Calculated properties

At the DFT (r2SCAN) level, RuWCN (I41md, #109) (at the lattice parameters of TiWCN) shows a density of states within about 0.2 eV of the Fermi level of 0.861 states/eV per atom.
According to DFT-PBEsol, TiIrCu (Cmcm, #63) has a density of states within about 0.2 eV of the Fermi level of 0.726 states/eV per atom.
At the DFT-PBEsol level, NbPt3 (Pm-3m, #221) (+1% (001) biaxial strain, out-of-plane dimension fixed) shows a density of states within about 0.2 eV of the Fermi level of 1.377 states/eV per atom, a mean Fermi velocity of 2.341 10⁵ m/s, an energy relative to the unstrained cell of 5.752 meV/atom and a mean in-plane stress, positive in tension of 5.728 GPa.
According to DFT (r2SCAN), sodium ozonide (NaO3) (P21, #4) (+1% [001] uniaxial strain, lateral dimensions fixed) has a density of states within about 0.2 eV of the Fermi level of 1.152 states/eV per atom, an energy relative to the unstrained cell of 0.204 meV/atom and a uniaxial stress, positive in tension of 0.432 GPa.
At the rSCAN level, Ti2Mo2Pt (I4/mmm, #139) shows a density of states within about 0.2 eV of the Fermi level of 0.530 states/eV per atom.
At the r2SCAN+D3(BJ)-ATM level, C54 titanium digermanide (Fddd, #70) (-2% biaxial strain parallel to (100)) shows a density of states within about 0.2 eV of the Fermi level of 0.305 states/eV per atom, an energy relative to the unstrained cell of 13.23 meV/atom and a mean in-plane stress, positive in tension of -7.114 GPa.
At the hybrid DFT (HSE06) level, TiRuRhGe (F-43m) (on the lattice of MnRuRhGe) shows a density of states within about 0.2 eV of the Fermi level of 0.907 states/eV per atom and a mean Fermi velocity of 2.262 10⁵ m/s.
At the AM05 level, tellurium (Te) (Pm-3m, #221) (at a pressure of 3 GPa) shows a density of states within about 0.2 eV of the Fermi level of 0.527 states/eV per atom, a mean Fermi velocity of 16.41 10⁵ m/s, a Drude plasma energy (mean over directions) of 11.24 eV and a resistivity times mean free path, ρλ (mean over directions) of 6.414 10⁻¹⁶ Ω m².
According to hybrid DFT (HSE06), AgLaPtAu (R3m, #160) has a density of states within about 0.2 eV of the Fermi level of 0.286 states/eV per atom and a mean Fermi velocity of 7.274 10⁵ m/s.
At the r2SCAN+rVV10 level, Y2Ir2In (Immm, #71) shows a density of states within about 0.2 eV of the Fermi level of 0.634 states/eV per atom.
At the DFT (r2SCAN) level, HfPdAgGa (F-43m, #216) (at the lattice parameters of HfPdCuGa) shows a density of states within about 0.2 eV of the Fermi level of 0.309 states/eV per atom, a mean Fermi velocity of 5.850 10⁵ m/s, a Drude plasma energy (mean over directions) of 4.310 eV and a resistivity times mean free path, ρλ (mean over directions) of 16.20 10⁻¹⁶ Ω m².
According to DFT (LDA), AuGa (Pnma, #62) has a density of states within about 0.2 eV of the Fermi level of 0.240 states/eV per atom.
At the DFT (r2SCAN) level, LiZnGe (F-43m) shows a density of states within about 0.2 eV of the Fermi level of 0.342 states/eV per atom, a mean Fermi velocity of 11.14 10⁵ m/s, a Drude plasma energy (mean over directions) of 8.430 eV and a resistivity times mean free path, ρλ (mean over directions) of 7.867 10⁻¹⁶ Ω m².
At the hybrid DFT (HSE06) level, BaLu2As2 (I4/mmm, #139) shows a density of states within about 0.2 eV of the Fermi level of 0.734 states/eV per atom, a shear modulus (Hill average) of 16.59 GPa, a Young's modulus (Hill average) of 43.30 GPa, an elastic constant C11 of 80.47 GPa, an elastic constant C12 of 21.51 GPa and an elastic constant C13 of 15.26 GPa.
As measured, unstrained Fe3Al (D03, Fm-3m) has an ordered moment of 2.14 μB (for Fe, the other Fe site, not Fe1). According to DFT-PBEsol, triiron aluminide (Fe3Al) (Fm-3m, #225) (+2.4% biaxial strain parallel to (111)) has a density of states within about 0.2 eV of the Fermi level of 0.912 states/eV per atom, a mean Fermi velocity of 2.403 10⁵ m/s, a spin polarisation near the Fermi level of -46.63 %, a largest spin moment on one atom of 2.409 μB, an energy relative to the unstrained cell of 16.91 meV/atom and a mean in-plane stress, positive in tension of 9.761 GPa.
At the BLYP level, RhCuTe4 (P2/m, #10) (at a pressure of 8 GPa) shows a density of states within about 0.2 eV of the Fermi level of 0.448 states/eV per atom.
According to hybrid DFT (HSE06), Sc4AsP2Te (Cmmm, #65) has a density of states within about 0.2 eV of the Fermi level of 0.227 states/eV per atom.
According to LDA+SOC, AgCuSb (F-43m, #216) (-1.5% biaxial strain parallel to (001)) has a density of states within about 0.2 eV of the Fermi level of 0.345 states/eV per atom and a mean Fermi velocity of 9.422 10⁵ m/s.
At the WC level, Ta7Pt (I4/mmm, #139) (-1.5% [100] uniaxial strain, lateral dimensions fixed) shows a density of states within about 0.2 eV of the Fermi level of 0.692 states/eV per atom.
According to TM, hexagonal hafnium diboride (uniaxial strain ∥ [11-20]: +3%) has a density of states within about 0.2 eV of the Fermi level of 0.100 states/eV per atom, an energy relative to the unstrained cell of 15.38 meV/atom and a uniaxial stress, positive in tension of 16.59 GPa.
At the MS-B86bl level, BaGa4 (I4/mmm, #139) shows a density of states within about 0.2 eV of the Fermi level of 0.281 states/eV per atom.
At the DFT-PBEsol level, Ta2Ni (Fmmm) shows a density of states within about 0.2 eV of the Fermi level of 0.844 states/eV per atom and a mean Fermi velocity of 4.210 10⁵ m/s.
At the hybrid DFT (HSE06) level, Sr2AlAu (Amm2, #38) shows a density of states within about 0.2 eV of the Fermi level of 0.603 states/eV per atom and a mean Fermi velocity of 4.949 10⁵ m/s.
At the vdW-DF3-opt2 level, Si3GeSn2 (P3m1, #156) (-0.75% biaxial strain parallel to (0001)) shows a density of states within about 0.2 eV of the Fermi level of 0.028 states/eV per atom, an energy relative to the unstrained cell of 1.405 meV/atom and a mean in-plane stress, positive in tension of -1.083 GPa.
According to DFT-PBEsol, TiNbO4 (I-4m2) (-1% uniaxial strain along [001]) has a density of states within about 0.2 eV of the Fermi level of 0.610 states/eV per atom, a spin polarisation near the Fermi level of 46.77 %, a largest spin moment on one atom of 0.318 μB, an energy relative to the unstrained cell of 0.342 meV/atom and a uniaxial stress, positive in tension of -0.753 GPa.
At the hybrid DFT (HSE06) level, MgLaNi2Ga2 (P-3m1, #164) shows a density of states within about 0.2 eV of the Fermi level of 0.453 states/eV per atom.
At the r2SCAN+D3(BJ) level, YRu (P63/mmc) shows a density of states within about 0.2 eV of the Fermi level of 0.394 states/eV per atom and a mean Fermi velocity of 6.919 10⁵ m/s.
According to SCAN, WMo2Ta (P4/mmm, #123) has a density of states within about 0.2 eV of the Fermi level of 0.439 states/eV per atom and a mean Fermi velocity of 7.682 10⁵ m/s.
At the DFT (LDA) level, Zr3MoRh2 (P4/mmm) shows a density of states within about 0.2 eV of the Fermi level of 0.677 states/eV per atom.
According to r2SCAN+SOC, Ni2AuCd (P4/mmm, #123) has a density of states within about 0.2 eV of the Fermi level of 0.941 states/eV per atom and a mean Fermi velocity of 2.852 10⁵ m/s.
According to HISS, Mg4IrCuSn2 (P-6m2, #187) has a density of states within about 0.2 eV of the Fermi level of 0.181 states/eV per atom.
At the MS-PBEl level, CoRh2In (Fm-3m, #225) shows a density of states within about 0.2 eV of the Fermi level of 0.571 states/eV per atom, a mean Fermi velocity of 4.006 10⁵ m/s, a spin polarisation near the Fermi level of 10.72 % and a largest spin moment on one atom of 2.101 μB.